Calculated properties

Ba2YInAg2S2Se4 (space group C2/m), +1.5% uniaxial strain along [100] by GGA-PBEsol => me* 0.19 mₑ
C6H12N2O8 (space group P-1) by rVV10 (remark: doubtful) => me* 5.51 mₑ
TeI4 (space group I41/amd), +1.2% biaxial strain in the (001) plane by DFT-LDA => me* 1.34 mₑ
CaSbAsO6 (space group P-31m), on the lattice of SrSbAsO6 by OFR2 => me* 0.45 mₑ
Mg3SSe2 (space group P3m1) by r²SCAN => me* 0.24 mₑ
Hf3PtS8 (space group P-3m1) by rSCAN => me* 0.61 mₑ
MnO2 (space group I4/m) by AM05 (remark: not the ground state; doubtful) => me* 2.75 mₑ
Mg3O8Sb2 (space group Cmce) by GGA-PBEsol => me* 0.30 mₑ
PbCdZnSe3 (space group P3m1) by GGA-PBEsol => me* 0.52 mₑ
Hg2MgTe6Zn3 (space group P3m1) by HLE16 => me* 0.11 mₑ
B2Ge2H12N2 (space group P21/c) by DFT-LDA => me* 0.69 mₑ
Ruddlesden-Popper Ba2O4Sn (space group I4/mmm), at 3 GPa by GGA-PBEsol => me* 0.39 mₑ
C12H6N2O2S (space group P21/c), at 4 GPa by rVV10 => me* 3.30 mₑ
Mg8SeTe7 (space group Fmm2), +0.75% biaxial strain in the (100) plane by r²SCAN => me* 0.21 mₑ
HgO8SiZn5 (space group Immm) by r²SCAN => me* 0.23 mₑ
C6H12N3OP (space group R3m) by r²SCAN => me* 1.05 mₑ
C10H10Fe (space group P21/c), at 1 GPa by mBJ (remark: doubtful) => me* 5.80 mₑ
Sc3Y2Ga2N7 (space group R3m), -2.4% biaxial strain in the (0001) plane by r²SCAN => me* 0.37 mₑ
BaI6K2Sn (space group R3), at 4 GPa by GGA-PBEsol => me* 2.05 mₑ
C6H28N6S6Si2 (space group P-1) by r²SCAN (remark: doubtful) => me* 2.13 mₑ
O3SZn4 (space group I-42m), +0.8% uniaxial strain along [110] by GGA-PBEsol => me* 0.12 mₑ
3R-AgAlO2, -1.5% uniaxial strain along [11-20] by WC => me* 0.48 mₑ
CdHgMg4S6 (space group P1) by BLYP+D3 => me* 0.24 mₑ
C4H8N10O8 (space group P-1), +1.6% biaxial strain in the (010) plane, other dimensions held by r²SCAN+rVV10 (remark: doubtful) => me* 4.70 mₑ
Cs3BiO4 (space group Imm2) by r²SCAN => me* 0.59 mₑ
S3SeSi2 (space group P-1), P-1 order with 50% unlike pairs by DFT-LDA => me* 0.89 mₑ
SSe3Zn4 (space group Amm2), -1% uniaxial strain along [010] by AM05 => me* 0.12 mₑ
CsI2O6Rb (space group Pm) by GGA-PBEsol => me* 0.54 mₑ
Cu2GaInS4 (space group I-42m), at 4.5 GPa by GGA-PBEsol => me* 0.09 mₑ
O1-NiO2 (space group P-3m1) by HSE06+D3 => me* 0.85 mₑ
CdI3 (space group C2), +2.4% biaxial strain in the (100) plane, other dimensions held by GGA-PBEsol (remark: doubtful) => me* 0.71 mₑ
Ca3La3As2PS3 (space group Cm) by r²SCAN (remark: doubtful) => me* 0.36 mₑ